Simulation summary

Task: estimate the r2SCAN+rVV10 result for a shorted metal-ferroelectric-metal structure of Pca2_1 Hf0.5Zr0.5O2(001) with Mo(110) as top and bottom electrodes (8 cation planes thick, ordered alloy, at -2% biaxial strain, bcc Mo strained to fit the film, abrupt single-domain model, polarization counted from cubic fluorite, planes counted from the interface that the polarization points away from) (remark: not checked against measurements).
Answer: layer-projected DOS at the Fermi energy, cation layer 7 0.0074 per eV per cation and layer-projected DOS at the Fermi energy, cation layer 8 0.18 per eV per cation

Q: What does r2SCAN+rVV10 give for a polar tetragonal (P4mm) BaTiO3(001) slab between the (001) faces of two short-circuited platinum electrodes (17 cation planes thick, ending in TiO2, at -3% biaxial strain, fcc Pt strained to fit the film, abrupt single-domain model, planes counted from the interface that the polarization points away from) (remark: not checked against measurements)?
A: The layer-projected DOS at the Fermi energy, cation layer 7 is 5.6e-06 per eV per cation, the layer-projected DOS at the Fermi energy, cation layer 8 is 7.6e-08 per eV per cation, the layer-projected DOS at the Fermi energy, cation layer 9 is 4.5e-06 per eV per cation, the layer-projected DOS at the Fermi energy, cation layer 10 is 2.1e-07 per eV per cation, the layer-projected DOS at the Fermi energy, cation layer 11 is 6e-05 per eV per cation and the layer-projected DOS at the Fermi energy, cation layer 12 is 4.3e-06 per eV per cation.

Q: What does r2SCAN+rVV10 give for a shorted capacitor of wurtzite Al0.67Sc0.33N (0001) on Pt(111) and under Ti-ended TiN(111) (8 cation planes thick, ordered alloy with zigzag chains of the rarer cation, fcc Pt and rock-salt TiN strained to fit the film, abrupt single-domain model, polarized away from the top interface, planes counted from the interface that the polarization points away from) (remark: not checked against measurements; the top electrode is strained by up to 5.6%)?
A: The layer-projected DOS at the Fermi energy, cation layer 7 is 0.0086 per eV per cation and the layer-projected DOS at the Fermi energy, cation layer 8 is 0.020 per eV per cation.

Q: What does r2SCAN+rVV10 give for a shorted capacitor of tetragonal (P4mm) BaTiO3 (001) between Ni-ended NiAl(001) electrodes (16 cation planes thick, ending in TiO2 below and BaO above, CsCl-type NiAl strained to fit the film, abrupt single-domain model, polarized toward the top interface, reached by spontaneous reversal from the opposite polarity, planes counted from the interface that the polarization points away from) (remark: not checked against measurements)?
A: The layer-projected DOS at the Fermi energy, cation layer 7 is 6.3e-05 per eV per cation, the layer-projected DOS at the Fermi energy, cation layer 8 is 6.6e-07 per eV per cation, the layer-projected DOS at the Fermi energy, cation layer 9 is 1.4e-05 per eV per cation, the layer-projected DOS at the Fermi energy, cation layer 10 is 2.8e-07 per eV per cation, the layer-projected DOS at the Fermi energy, cation layer 11 is 7.7e-05 per eV per cation and the layer-projected DOS at the Fermi energy, cation layer 12 is 4.9e-06 per eV per cation.

Task: estimate the r2SCAN+rVV10 result for a short-circuited Pt(111)/wurtzite Al0.67Sc0.33N(0001)/Pt(111) capacitor (16 cation layers thick, ordered alloy with zigzag minority-cation chains, fcc Pt strained to match the film, abrupt interfaces, single domain, layers numbered from the interface the polarization points away from) (remark: not checked against measurements).
Answer: layer-projected DOS at the Fermi energy, cation layer 7 2.2e-07 per eV per cation, layer-projected DOS at the Fermi energy, cation layer 8 1.1e-07 per eV per cation, layer-projected DOS at the Fermi energy, cation layer 9 4.4e-07 per eV per cation, layer-projected DOS at the Fermi energy, cation layer 10 1.6e-06 per eV per cation, layer-projected DOS at the Fermi energy, cation layer 11 1.2e-05 per eV per cation and layer-projected DOS at the Fermi energy, cation layer 12 3.6e-05 per eV per cation

Task: estimate the r2SCAN+rVV10 result for a SrRuO3/t-PbTiO3 (P4mm)/SrRuO3 (001) junction with RuO2-terminated electrodes at zero bias (short circuit) (17 cation planes thick, ending in PbO, cubic perovskite SrRuO3 strained to fit the film, abrupt single-domain model, with Sr in place of all the outermost cations at its top interface, polarized toward the top interface, planes counted from the interface that the polarization points away from) (remark: not checked against measurements).
Answer: layer-projected DOS at the Fermi energy, cation layer 7 1.1e-06 per eV per cation, layer-projected DOS at the Fermi energy, cation layer 8 1.1e-06 per eV per cation, layer-projected DOS at the Fermi energy, cation layer 9 2.2e-06 per eV per cation, layer-projected DOS at the Fermi energy, cation layer 10 8e-06 per eV per cation, layer-projected DOS at the Fermi energy, cation layer 11 1.9e-05 per eV per cation and layer-projected DOS at the Fermi energy, cation layer 12 0.00029 per eV per cation

Q: What does r2SCAN+rVV10 give for a short-circuited W(110)/wurtzite Al0.75Sc0.25N(0001)/W(110) capacitor (8 cation planes thick, ordered alloy with zigzag chains of the rarer cation, bcc W strained to fit the film, abrupt single-domain model, planes counted from the interface that the polarization points away from) (remark: not checked against measurements; the electrode is strained by up to 6.7%)?
A: The layer-projected DOS at the Fermi energy, cation layer 7 is 0.0074 per eV per cation and the layer-projected DOS at the Fermi energy, cation layer 8 is 0.047 per eV per cation.

Task: estimate the r2SCAN+rVV10 result for a polar tetragonal (P4mm) PbTiO3(001) slab between the (001) faces of two short-circuited platinum electrodes (17 cation planes thick, ending in PbO, fcc Pt strained to fit the film, abrupt single-domain model, planes counted from the interface that the polarization points away from) (remark: not checked against measurements).
Answer: layer-projected DOS at the Fermi energy, cation layer 7 7.9e-06 per eV per cation, layer-projected DOS at the Fermi energy, cation layer 8 2.4e-06 per eV per cation, layer-projected DOS at the Fermi energy, cation layer 9 7.6e-07 per eV per cation, layer-projected DOS at the Fermi energy, cation layer 10 1.4e-06 per eV per cation, layer-projected DOS at the Fermi energy, cation layer 11 2.7e-06 per eV per cation and layer-projected DOS at the Fermi energy, cation layer 12 2.3e-05 per eV per cation